First-principles data

[PBEsol on r2SCAN+rVV10 geometries] freestanding (110)-oriented rutile SnO2 (P42/mnm) film 6 cation layers thick, dopants in the second cation layer: 2 In for Sn and 1 O vacancy in a bare 2×1 cell of 43 Å² (remark: not checked against measurements): solution energy (taking up bixbyite In2O3 and giving off rutile SnO2) = 1.020 eV per In, dopant-induced shift in the vacuum-level step ΔE_vac (dopant side minus far side) = -0.02 eV
[LDA on r2SCAN+rVV10 geometries] a free-standing (101) film of 6 cation layers cut from tetragonal (P42/nmc) Hf0.5Zr0.5O2, indexed on a 3.6 × 3.6 × 5.2 Å cell, Hf and Zr in alternate planes, bare, doped with 2 In for Hf and 1 O vacancy per 45 Å² cell, dopants in the second cation layer (remark: not checked against measurements; the doped film is only metastable): In solution energy with bixbyite In2O3 as the In source and monoclinic HfO2 as the sink = 0.222 eV per In, dopant-induced shift in the vacuum-level step ΔE_vac (dopant side minus far side) = -0.89 eV